DFT results

niobium iron antimonide half-Heusler was studied in GGA-PBEsol, where its bulk modulus equals 184 GPa. Measurements on unstrained TiAl3 (phase not stated) find a band gap of 0 eV (metallic, no gap). Within LDA, TiAl3 (I4/mmm) (on the lattice of VAl3) is found to have a theoretical band gap of 0.00 eV.